First-principles data

With PET-OMat-S (machine-learned potential), we obtain for B$_{4}$Fe$_{3}$Mn (Pmm2) a modulus of rigidity (Hill average) of 155.1 GPa, a VRH Young's modulus of 385.4 GPa, a Poisson's ratio from the Hill-averaged bulk and shear moduli of 0.242, an isotropic aggregate V$_{P}$ of 8.166 km s⁻¹, a polycrystalline shear wave velocity of 4.763 km s⁻¹ and a Debye temperature from elastic constants of 784.3 K.

Calculations on NbPt$_{6}$V (P4/mmm) with MACE-MPA-0 (machine-learned potential) yield a modulus of rigidity (Hill average) of 110.0 GPa, a VRH Young's modulus of 288.2 GPa, a second-order elastic constant C$_{11}$ of 366.8 GPa, a second-order elastic constant C$_{12}$ of 193.0 GPa, a second-order elastic constant C$_{13}$ of 198.3 GPa and a second-order elastic constant C$_{33}$ of 366.1 GPa.

With EAM (force field), we obtain for CoNiPt$_{2}$ (P$\bar{6}$m2) a modulus of rigidity (Hill average) of 56.37 GPa, a VRH Young's modulus of 156.3 GPa, a second-order elastic constant C$_{11}$ of 318.0 GPa, a second-order elastic constant C$_{12}$ of 213.2 GPa, a second-order elastic constant C$_{13}$ of 178.3 GPa and a second-order elastic constant C$_{33}$ of 303.8 GPa.

Calculations on YNiO2 (P4/mmm) (on the lattice of LaNiO2) with r²SCAN (remark: doubtful) yield a modulus of rigidity (Hill average) of 41.07 GPa, a VRH Young's modulus of 108.3 GPa, a second-order elastic constant C$_{11}$ of 246.3 GPa, a second-order elastic constant C$_{12}$ of 115.5 GPa, a second-order elastic constant C$_{13}$ of 7.51 GPa and a second-order elastic constant C$_{33}$ of 184.7 GPa.

With r²SCAN, we obtain for InNY$_{3}$ (Pm$\bar{3}$m) (lattice parameters set to Y$_{3}$TiN values) a modulus of rigidity (Hill average) of 68.72 GPa, a VRH Young's modulus of 164.3 GPa, a second-order elastic constant C$_{11}$ of 181.6 GPa, a second-order elastic constant C$_{12}$ of 44.06 GPa, a second-order elastic constant C$_{44}$ of 68.70 GPa and a Poisson's ratio from the Hill-averaged bulk and shear moduli of 0.195.

With rVV10, we obtain for I$_{2}$SeSr$_{2}$ (R$\bar{3}$m) (lattice parameters set to Sr$_{2}$TeI$_{2}$ values) a modulus of rigidity (Hill average) of 7.37 GPa, a VRH Young's modulus of 17.86 GPa, a second-order elastic constant C$_{11}$ of 31.24 GPa, a second-order elastic constant C$_{12}$ of 5.97 GPa and a second-order elastic constant C$_{13}$ of 4.18 GPa.

Calculations on HKP (P1) with GGA-PBEsol yield a modulus of rigidity (Hill average) of 4.49 GPa, a VRH Young's modulus of 11.82 GPa, a Poisson's ratio from the Hill-averaged bulk and shear moduli of 0.316, an isotropic aggregate V$_{P}$ of 3.185 km s⁻¹ and a polycrystalline shear wave velocity of 1.653 km s⁻¹.

Calculations on CaWS4 (I41/a) with PET-MAD-S 1.6 (machine-learned potential) yield a modulus of rigidity (Hill average) of 16.92 GPa, a VRH Young's modulus of 44.96 GPa, a second-order elastic constant C$_{11}$ of 74.25 GPa, a second-order elastic constant C$_{12}$ of 32.74 GPa, a second-order elastic constant C$_{13}$ of 32.02 GPa and a second-order elastic constant C$_{33}$ of 55.91 GPa.